Computed values

PuSb3 [No. 12], (310) face by r²SCAN -> E_surf 0.42 J m⁻²
Sr5Ta4O15 [No. 164], (01-12) face by r2SCAN+rVV10 -> E_surf 1.36 J m⁻²
Mn14FeGa [Cmmm], (110) surface by r²SCAN -> E_surf 1.69 J m⁻²
NbSeOF7 [No. 62], (201) face by r2SCAN+rVV10 -> E_surf 0.17 J m⁻²